DFT (r2SCAN) gives tetragonal Hf2SrBa2O7 (No. 139) an electron–LO-phonon coupling constant α_e of 3.71, an electron polaron binding energy E_p of 208 meV, a m*_pol (electron) of 2.2 m_e and an average longitudinal optical (LO) phonon energy of 53 meV.

DFT (r2SCAN) predicts that monoclinic SrGa2O4 (strontium gallate) (No. 4) has an electron–LO-phonon coupling constant α_e of 2.24, an electron polaron binding energy E_p of 116 meV, a m*_pol (electron) of 0.58 m_e, a Fröhlich electron-phonon coupling parameter for holes of 6.55 and an average longitudinal optical (LO) phonon energy of 50 meV.

DFT (r2SCAN) predicts that WSb2O6 (P-1) has an electron–LO-phonon coupling constant α_e of 2.65, an electron polaron binding energy E_p of 159 meV, a m*_pol (electron) of 1.8 m_e, a Fröhlich electron-phonon coupling parameter for holes of 3.50, a binding energy E_pol of a hole polaron of 216 meV and an average longitudinal optical (LO) phonon energy of 58 meV.

DFT (r2SCAN) predicts that half-Heusler SnCoV has an electron–LO-phonon coupling constant α_e of 0.191, an electron polaron binding energy E_p of 7.7 meV, a m*_pol (electron) of 0.52 m_e, a Fröhlich electron-phonon coupling parameter for holes of 0.318, a binding energy E_pol of a hole polaron of 13 meV and a hole-polaron mass m_pol of 1.7 m_e.